Computed values

formula & system & functional & remark & result \\
\hline
amorphous Ga-Zn oxide (Ga:Zn = 2:1) & metal with a share of the trapped electrons at an O vacancy (charge 0) & HSE06 on r2SCAN geometries & such values missed their lab check; a learned potential made the glass; some sites include a lasting rearrangement of the glass & largest magnitude of the ⁷¹Ga quadrupole coupling constant C_Q over 52 sites where the metal is Ga 41.1 MHz; ⁷¹Ga NMR C_Q magnitude spread (1σ, 52 sites where that atom is Ga) 7.0 MHz; average absolute C_Q of ⁷¹Ga, 46 sites with 3 O neighbours 23.1 MHz; average absolute C_Q of ⁷¹Ga, 6 sites with 4 O neighbours 18.0 MHz \\
amorphous In-Ga-Zn oxide (In:Ga:Zn = 1:1:2) & metal with a share of the trapped electrons at an O vacancy holding one H (charge -1; with two electrons trapped on metals) & HSE06 on r2SCAN geometries & such values missed their lab check; a learned potential made the glass; some sites may ionize in a larger cell; some sites include a lasting rearrangement of the glass; most sites are probably less stable than at charge +1 & mean absolute ⁷¹Ga NQCC (C_Q) across 12 sites where that atom is Ga 23.6 MHz; smallest absolute ⁷¹Ga NQCC (C_Q) across 12 sites where that atom is Ga 14.3 MHz; largest magnitude of the ⁷¹Ga quadrupole coupling constant C_Q over 12 sites where the metal is Ga 33.7 MHz; ⁷¹Ga NMR C_Q magnitude spread (1σ, 12 sites where that atom is Ga) 6.0 MHz \\